DFT results

HSE06 hybrid DFT gives a substitutional vanadium impurity at the Si site paired with a substitutional F impurity at the C site in 4H-silicon carbide (4H polytype, charge 0, spin 1, on the hexagonal site of Si and the quasi-cubic site of C, about Cs symmetry, nucleus: V with 1 F at 1.95 Å and 3 C at 1.99 to 2.01 Å, part of the defect and with the most spin) (remark: transition-metal guests' couplings missed their lab check; the orbital term is left out, and may be large) a principal ⁵¹V hyperfine coupling constant of smallest magnitude of -18.3 MHz, a second-strongest principal component of the vanadium-51 hyperfine coupling of -36.9 MHz, a ⁵¹V principal hyperfine parameter Aii of greatest magnitude of -128 MHz and a core spin-polarization contribution to A_iso(⁵¹V) of -230 MHz.